DFT results

the reaction CHCCCHCHC* → CCHCHC* + CHC* on Rh(211) precovered with 5.6 O per nm², 1.07 nm² cell
functional: harmonic transition-state theory on r²SCAN+rVV10//rev-vdW-DF2
remark: the same calculation in rev-vdW-DF2 missed its lab check on clean surfaces' barriers; the layer rearranges into a higher form than its reference, and a lower one may exist; the search may have missed a lower arrangement of the layer; the slab's lower magnetic state isn't used
log10 of the forward rate constant in s⁻¹ (200 °C): 2.1
log10 of the forward rate constant in s⁻¹ (300 °C): 4.1
log10 of the forward rate constant in s⁻¹ (400 °C): 5.5
log10 of the backward rate constant in s⁻¹ (300 °C, per site at unit coverages): -0.9

dissociation of adsorbed CH3CH2OH into CH3CH2O* and H* on Ru(0001) bearing 1.3 2,3-dimethyl-1,3-butadiene per nm², 1.59 nm² cell, dmbd: 2,3-dimethylbutadiene
functional: harmonic transition-state theory on RPBE//rev-vdW-DF2
remark: the reactant is unbound in this method, so this means little
log10 of the forward rate constant in s⁻¹ (200 °C): 6.3
log10 of the forward rate constant in s⁻¹ (300 °C): 7.5
log10 of the forward rate constant in s⁻¹ (400 °C): 8.3

splitting of surface-bound SiH3N(CH3)2 into adsorbed SiH2N(CH3)2 and one hydrogen adatom on the silicon-terminated (111) face of CoSi2 precovered with 5.4 cobalt atoms per square nanometer, slab area 1.12 × 10⁻¹⁴ cm² per cell
functional: harmonic transition-state theory on r²SCAN+rVV10//rev-vdW-DF2
remark: the same calculation in rev-vdW-DF2 missed its lab check on clean surfaces' barriers; may include the slab's own magnetism; an adsorbed state may be short-lived; it may split as it lands; no saddle was found on the path; may be too fast, as any rise to the separated fragments isn't counted
log10 of the forward rate constant in s⁻¹ (200 °C): 13.0
log10 of the forward rate constant in s⁻¹ (300 °C): 13.1
log10 of the forward rate constant in s⁻¹ (400 °C): 13.1

MoF6* → MoF5* + F* on Mo(110) already carrying 10.7 × 10¹⁴ O adatoms/cm², slab area 1.12 × 10⁻¹⁴ cm² per cell
functional: harmonic transition-state theory on optB88-vdW//rev-vdW-DF2
remark: the same calculation in rev-vdW-DF2 missed its lab check on clean surfaces' barriers; the layer rearranges into a higher form than its reference, and a lower one may exist; an adsorbed state may be short-lived; the layer has a lower arrangement that the search missed
log10 of the forward rate constant in s⁻¹ (200 °C): 9.3
log10 of the forward rate constant in s⁻¹ (300 °C): 9.9
log10 of the forward rate constant in s⁻¹ (400 °C): 10.3

step in which adsorbed Ir(CH2CHCH2) and adsorbed O react to give adsorbed Ir(CH2CHCH) and adsorbed OH on Ir(100)
functional: harmonic transition-state theory on RPBE//rev-vdW-DF2
log10 of the forward rate constant in s⁻¹ (200 °C, per site at unit coverages): 5.4
log10 of the forward rate constant in s⁻¹ (300 °C, per site at unit coverages): 6.7
log10 of the forward rate constant in s⁻¹ (400 °C, per site at unit coverages): 7.6
log10 of the backward rate constant in s⁻¹ (300 °C, per site at unit coverages): 4.2

Pt(CH3)(CO)2* fragmentation step giving Pt(CH3)(CO)* + CO* on an Pt(111) slab
functional: harmonic transition-state theory on optB88-vdW//rev-vdW-DF2
remark: the same calculation in rev-vdW-DF2 missed its lab check on barriers; a ligand is bound by another atom than usual
log10 of the forward rate constant in s⁻¹ (200 °C): 12.3
log10 of the forward rate constant in s⁻¹ (300 °C): 12.5
log10 of the forward rate constant in s⁻¹ (400 °C): 12.6

splitting of chemisorbed CH3CH(CH3)NCCH3 into adsorbed CH3C(CH3)NCCH3 and a hydrogen adatom on Al-terminated NiAl(100)
functional: harmonic transition-state theory on RPBE//rev-vdW-DF2
log10 of the forward rate constant in s⁻¹ (200 °C): 3.6
log10 of the forward rate constant in s⁻¹ (300 °C): 5.1
log10 of the forward rate constant in s⁻¹ (400 °C): 6.3
log10 of the backward rate constant in s⁻¹ (300 °C, per site at unit coverages): 8.2

bond-breaking step Al(N(CH3)2)Cl2_ads → Al(N(CH3)2)Cl_ads + Cl_ads on the Al/Ru-terminated RuAl(110) slab
functional: harmonic transition-state theory on rev-vdW-DF2
remark: this method missed its lab check on barriers
log10 of the forward rate constant in s⁻¹ (200 °C): 10.0
log10 of the forward rate constant in s⁻¹ (300 °C): 10.5
log10 of the forward rate constant in s⁻¹ (400 °C): 10.9
log10 of the backward rate constant in s⁻¹ (300 °C, per site at unit coverages): 11.7
log10 of the reaction probability per collision from the gas (300 °C): 0.0

reaction Cu(Me-amd)* → Cu* + Me-amd* on Al/Cu-terminated θ-CuAl2(101), Me-amd: N,N'-dimethylacetamidinate
functional: harmonic transition-state theory on RPBE//rev-vdW-DF2
log10 of the forward rate constant in s⁻¹ (200 °C): 7.3
log10 of the forward rate constant in s⁻¹ (300 °C): 8.1
log10 of the forward rate constant in s⁻¹ (400 °C): 8.7
log10 of the backward rate constant in s⁻¹ (300 °C, per site at unit coverages): 8.1
log10 of the reaction probability per collision from the gas (300 °C): 0.0